Simulation summary

crystal	symmetry	case	method	remark	result
ordered HgSe0.5Te0.5	#160	lithium at the mercury position (Li_Hg) (site 1 of 8), with 4.17% lithium	HSE06 hybrid DFT	-	calculated gap between filled and empty levels 0.000 eV
TlSe-type In0.5Ga0.5Te	#140	antimony at the indium position (Sb_In), on 1 of 8 sublattice sites	DFT (PBEsol)	-	calculated gap between filled and empty levels 0.000 eV
ordered In0.75Al0.25P0.5As0.5	#5	neutral indium self-interstitial (In_i), supercell of 32 atoms	r2SCAN+D3(BJ)-ATM	-	calculated gap between filled and empty levels 0.000 eV
BaPbO3	Imma	P substituting for O (5-fold site), 1 in 18	DFT (PBEsol)	-	calculated gap between filled and empty levels 0.104 eV
CsH2AsO4	#43	chlorine at the oxygen position (Cl_O) (site 1 of 2), on 1 of 16 sublattice sites	M06-SX	-	calculated gap between filled and empty levels 2.168 eV; net spin moment of the cell 1 μB; largest spin moment on one atom 0.270 μB
stannite-type Cu2HgSiTe4	-	ruthenium at the mercury position (Ru_Hg), on 1 of 4 sublattice sites	HSE06 hybrid DFT	doubtful: the k-mesh, or the interpolation on it, may be too coarse	calculated gap between filled and empty levels 0.000 eV
In5Al3Sb8	Amm2	-	DFT-LDA	-	calculated gap between filled and empty levels 0.092 eV
Al2B6N5P3	#156	germanium at the phosphorus position (Ge_P) (site 1 of 3), with 16.7% germanium	r2SCAN meta-GGA	-	calculated gap between filled and empty levels 0.000 eV
K2ZnSi2O6	#20	nitrogen at the oxygen position (N_O) (site 1 of 4), on 1 of 24 sublattice sites	HSE06 hybrid DFT	-	calculated gap between filled and empty levels 2.919 eV; net spin moment of the cell 1 μB; largest spin moment on one atom 0.598 μB
NbSi15N16O8	#1	-	HISS	-	calculated gap between filled and empty levels 3.028 eV; largest spin moment on one atom 0.500 μB
TiSnS2Se2	#156	-	rVV10	-	calculated gap between filled and empty levels 0.141 eV
cubic GaSb	-	lithium at the gallium position (Li_Ga), on 1 of 16 sublattice sites	DFT (PBEsol)	-	calculated gap between filled and empty levels 0.000 eV
KCr3S5	#12	neutral sulfur vacancy (V_S) (site 4 of 5), supercell of 36 atoms	ωB97X	not the ground state	calculated gap between filled and empty levels 5.288 eV; net spin moment of the cell 38 μB; largest spin moment on one atom 3.581 μB
Si3Ge2Sn	#6	neutral tin vacancy (V_Sn) (next to 1 Ge and 3 Si), supercell of 24 atoms	HSE06 hybrid DFT	-	calculated gap between filled and empty levels 0.000 eV
RbLiTeCl6	#149	neutral chlorine self-interstitial (Cl_i), supercell of 27 atoms	DD-PBE0	-	calculated gap between filled and empty levels 3.664 eV; net spin moment of the cell 1 μB; largest spin moment on one atom 0.569 μB
ordered In0.8Ga0.2As0.6Sb0.4	#8	-	HSE06 hybrid DFT	-	calculated gap between filled and empty levels 0.083 eV
Ga3Al3P4As2	P3m1	neutral As-on-Al antisite (site 1 of 3), 48-atom cell	DFT-LDA	-	calculated gap between filled and empty levels 0.091 eV
ZrPtS2Se2	#164	bismuth at the selenium position (Bi_Se), on 1 of 8 sublattice sites	r2SCAN+D3(BJ)	-	calculated gap between filled and empty levels 0.000 eV
Mg3WN3	#63	-	r2SCAN meta-GGA	-	calculated gap between filled and empty levels 0.000 eV
WO3	P-421m	Zn substituting for W, 1 in 8	SCAN+rVV10	-	calculated gap between filled and empty levels 0.000 eV
BC8 Si	-	neutral vacancy (V_Si), supercell of 32 atoms	DFT (PBEsol)	-	calculated gap between filled and empty levels 0.000 eV
MgAuF5	P-1	neutral F vacancy (site 1 of 3), 28-atom cell	HSE06 hybrid DFT	-	calculated gap between filled and empty levels 1.665 eV; net spin moment of the cell 1 μB; largest spin moment on one atom 0.634 μB
CrSbSe3	Pnma	Ti substituting for Cr, 1 in 8	HISS	-	calculated gap between filled and empty levels 1.604 eV; net spin moment of the cell 22 μB; largest spin moment on one atom 3.224 μB
wurtzite-stannite MgCu2SiS4	-	rhodium at the copper position (Rh_Cu), on 1 of 8 sublattice sites	HISS	-	calculated gap between filled and empty levels 2.833 eV; net spin moment of the cell 2 μB; largest spin moment on one atom 1.467 μB
Sn4SeTe3	Cmmm	As substituting for Se, 1 in 4	BEEF-vdW	-	calculated gap between filled and empty levels 0.000 eV
BaV3O8	#11	manganese at the vanadium position (Mn_V) (site 1 of 3), on 1 of 12 sublattice sites	HSE06 hybrid DFT	doubtful: the cell's symmetry or starting geometry may have kept it from a lower structure	calculated gap between filled and empty levels 0.542 eV
Al6P2AsSb3	#156	neutral aluminum vacancy (V_Al) (next to 3 P and 1 Sb), supercell of 48 atoms	vdW-DF-cx	-	calculated gap between filled and empty levels 0.000 eV
GeBi2Te4	#166	silicon at the tellurium position (Si_Te) (3-fold site), with 25% silicon	rVV10	-	calculated gap between filled and empty levels 0.000 eV
ordered GaP0.75As0.25	#9	silicon at the phosphorus position (Si_P) (site 1 of 3), on 1 of 12 sublattice sites	HSE06 hybrid DFT	-	calculated gap between filled and empty levels 0.000 eV
CdSnAs2	#115	-	rSCAN	-	calculated gap between filled and empty levels 0.000 eV
Li6NCl3	#164	neutral lithium vacancy (V_Li) (next to 3 Li and 3 N), supercell of 40 atoms	DSH	-	calculated gap between filled and empty levels 0.000 eV; net spin moment of the cell 1 μB; largest spin moment on one atom 0.482 μB
Hg3ZnSe2Te2	Pm	S substituting for Te (next to 4 Hg), 1 in 8	HSE06 hybrid DFT	-	calculated gap between filled and empty levels 0.000 eV